{"formula": "Mg at an Zr site in a-Cu₅₀Zr₅₀", "case": "mean over sites", "xc": "r²SCAN", "remark": "not checked against measurements; a learned potential made the glass; only 1 site gave a value", "ΔE_sub, reference: bulk Mg, bulk Zr [eV]": 0.15}
{"formula": "Sn at one Ti site 2.2 Å deep in the TiN(100) slab", "xc": "rev-vdW-DF2", "remark": "this method missed its lab check on pure metals", "substitutional defect formation energy with chemical potentials from solid α-Sn and solid Ti [eV]": 7.41, "energy of segregation from the corresponding site 4.2 Å deep to this site (negative if favorable) [eV]": 0.36}
{"formula": "Mg at an Ru site in a-Ru₇₀Ta₃₀", "case": "mean over sites", "xc": "PBEsol on r2SCAN geometries", "remark": "not checked against measurements; a learned potential made the glass", "ΔE_sub, reference: bulk Mg, bulk Ru [eV]": 0.78}
{"formula": "Zn at an Ta site in a-Cu₅₀Ta₅₀", "case": "mean over sites", "xc": "RPBE on r2SCAN geometries", "remark": "not checked against measurements; a learned potential made the glass; only 2 sites gave a value", "ΔE_sub, reference: bulk Zn, bulk Ta [eV]": 0.27}
{"formula": "S_Ni defect 5.0 Å beneath the Ni/Si-terminated (010) surface of NiSi", "case": "axes b < a < c", "xc": "BEEF-vdW on rescaled rev-vdW-DF2 geometries", "remark": "the same calculation in rev-vdW-DF2 missed its lab check on pure metals", "substitutional formation energy (S from H₂S(g) − H₂(g), Ni to ferromagnetic solid Ni) [eV]": 3.34}
{"formula": "single Pd-for-Si substitution 3.0 Å under the mixed Co–Si termination of CoSi(100)", "xc": "r2SCAN+rVV10 on rescaled rev-vdW-DF2 geometries", "remark": "the same calculation in rev-vdW-DF2 missed its lab check on pure metals; the slab may have a lower magnetic state; the clean slab may be magnetic", "formation energy of substitutional Pd on the Si site (referenced to the elemental solids) [eV]": 2.39}
{"formula": "Pd-doped stepped Rh(211) (one dopant atom on the Rh site 4.5 Å below the surface)", "xc": "RPBE on rescaled rev-vdW-DF2 geometries", "remark": "the same calculation in rev-vdW-DF2 missed its lab check on pure metals", "formation energy of substitutional Pd on the Rh site (referenced to the elemental solids) [eV]": 0.31}
{"formula": "one Rh dopant at a first-layer Cu lattice site of the Cu(100) slab", "xc": "rev-vdW-DF2", "remark": "this method missed its lab check on pure metals", "formation energy of substitutional Rh on the Cu site (referenced to the elemental solids) [eV]": 0.51, "energy of segregation from the corresponding site 5.4 Å deep to this site (negative if favorable) [eV]": 0.52}
{"formula": "single Rh-for-Ti substitution 0.2 Å under the mixed Si–Ti termination of Ti₅Si₃(0001)", "xc": "BEEF-vdW on rescaled rev-vdW-DF2 geometries", "remark": "the same calculation in rev-vdW-DF2 missed its lab check on pure metals", "formation energy of substitutional Rh on the Ti site (referenced to the elemental solids) [eV]": -0.63, "energy of segregation from the corresponding site 5.1 Å deep to this site (negative if favorable) [eV]": -0.98}
{"formula": "one iridium atom replacing a host atom 1.9 Å beneath the (0001) face of ferromagnetic cobalt", "xc": "r2SCAN+rVV10 on rescaled rev-vdW-DF2 geometries", "remark": "the same calculation in rev-vdW-DF2 missed its lab check on pure metals", "E_sub (Ir from Ir(s), Co to FM Co(s)) [eV]": 0.15, "energy of segregation from the corresponding site 4.0 Å deep to this site (negative if favorable) [eV]": 0.13}
{"formula": "Li on Hf's site in amorphous Hf41Si11N48", "case": "mean over sites", "xc": "PBEsol on r2SCAN geometries", "remark": "not checked against measurements; a learned potential made the glass", "ΔE_sub, reference: bulk Li, bulk Hf [eV]": 1.60}
{"formula": "single Sc-for-Al substitution in the terminating Al plane of Al₃Ti(110)", "xc": "BEEF-vdW on rescaled rev-vdW-DF2 geometries", "remark": "the same calculation in rev-vdW-DF2 missed its lab check on pure metals", "formation energy of substitutional Sc on the Al site (referenced to the elemental solids) [eV]": 0.35, "energy of segregation from the corresponding site 5.4 Å deep to this site (negative if favorable) [eV]": -0.69}